Computed values

Ag$_{3}$InSe$_{2}$ (R32, #155), lattice fixed to that of Ag$_{3}$AuSe$_{2}$; r²SCAN; theoretical energy gap: 0.00 eV
InAl$_{2}$As$_{2}$Sb (Cm, #8); AM05; theoretical energy gap: 0.78 eV
KScIn$_{2}$Br$_{6}$ (R3, #146), R3 site ordering, fraction of unlike pairs = 70%; HSE (remark: doubtful: a label or description may not fit the structure that was computed); theoretical energy gap: 3.56 eV
Co$_{3}$CuAl$_{4}$ (P3m1, #156); GGA-PBEsol; theoretical energy gap: 0.00 eV
C$_{28}$H$_{18}$N$_{6}$ (P-1, #2); LDA (remark: doubtful: the gap is so narrow that the bands may be crossed or inverted); theoretical energy gap: 0.14 eV
CoPS (Pmn2$_{1}$, #31); PBE0; theoretical energy gap: 1.83 eV [measured: CoPS (pyrite-type derivative, tetragonal): band gap 0.4 eV (298 K)]
BePbPSb (Cc, #9), lattice fixed to that of BeSnPSb; r²SCAN; theoretical energy gap: 0.00 eV
Th$_{4}$N$_{2}$Bi$_{2}$SO (C222, #21); LAK; theoretical energy gap: 0.54 eV
Sb2O3 (P63mc), at 4 GPa; SOGGA11-X; theoretical energy gap: 3.12 eV [measured: Sb2O3 (senarmontite, Fd-3m) at ambient pressure: band gap 4.2 eV]
NaCuBi2O2S2 (P-4m2); HSE06+D3(BJ); theoretical energy gap: 1.73 eV
Li$_{4}$Sn$_{2}$S$_{5}$O (Cm, #8); RS-DDH+SOC; theoretical energy gap: 2.29 eV
LaHfAgN (Cmcm); AM05; theoretical energy gap: 0.00 eV
CrPt$_{5}$ (Cmmm, #65); r²SCAN; theoretical energy gap: 0.00 eV
BaLa$_{2}$FeS$_{5}$ (I4/mcm, #140), spins antiparallel between neighbouring (101) planes; revM06; theoretical energy gap: 4.02 eV
ordered FeTe$_{0.5}$Se$_{0.5}$S (Pm, #6); AM05; theoretical energy gap: 0.00 eV
Pd$_{7}$Tl (Fm-3m, #225), lattice fixed to that of Pd$_{7}$Al; HSE; theoretical energy gap: 0.00 eV
Cu$_{2}$PdAuSn$_{2}$ (P4/nmm, #129); HSE; theoretical energy gap: 0.00 eV
pyrochlore Ca$_{2}$Ta$_{2}$O$_{7}$; LAK; theoretical energy gap: 2.95 eV
Co$_{3}$Ru$_{2}$Cu$_{2}$ (C2/m, #12), lattice fixed to that of Co$_{3}$Ni$_{2}$Cu$_{2}$; HSE; theoretical energy gap: 0.00 eV
TaWCo9Cu (R3m); HSE; theoretical energy gap: 0.00 eV
Ni$_{2}$In$_{3}$ (P-3m1, #164), under uniaxial strain of +1.5% in the [11-20] direction; v2-sregTM; theoretical energy gap: 0.00 eV
BaNiPb$_{3}$ (I4mm, #107), lattice fixed to that of BaNiSn$_{3}$; r²SCAN; theoretical energy gap: 0.00 eV
Pt$_{3}$S$_{2}$Te$_{2}$Se$_{2}$, free-standing 2D crystal, biaxially strained in plane by +2%; r²SCAN; theoretical energy gap: 1.16 eV
ScAg$_{3}$As$_{2}$O$_{8}$ (C2/m, #12); GGA-PBEsol; theoretical energy gap: 0.68 eV